Computed values

1. lead zirconium titanium oxide (Pb2ZrTiO6) (P4mm, tetragonal): a calculation of effective masses (r2SCAN on HSE06's structure, without spin-orbit coupling) average effective mass of holes with the r²SCAN functional 0.62 m_e, electron DOS mass 3.37 m_e, effective electron mass m_n* in the direction of lowest mass 0.77 m_e, vertical energy gap from the conduction band edge to the next band up 0.09 eV, hole density-of-states effective mass 1.04 m_e, minimum eigenvalue of the hole effective-mass tensor 0.50 m_e
2. thallium strontium oxide (Tl2SrO2) (R-3m, rhombohedral): r²SCAN ρ 8.25 g/cc
3. Sr-In compound SrIn4 (I4/mmm, tetragonal): r²SCAN flat-surface solar absorptance 36 %, plasmonic quality factor −ε_1/ε_2 at 300 nm 1.38, optical reflectance for 300 nm light 70 %, luminous transmittance in daylight (10 nm film) 14 %, 300 nm reflectivity contrast between light polarizations 2 points, ratio of the second-largest to the largest principal plasma energy 1
4. potassium indium phosphide (K3InP2) (Ibam, orthorhombic): r²SCAN clamped-ion permittivity ε_∞ computed with the r2SCAN functional 5.73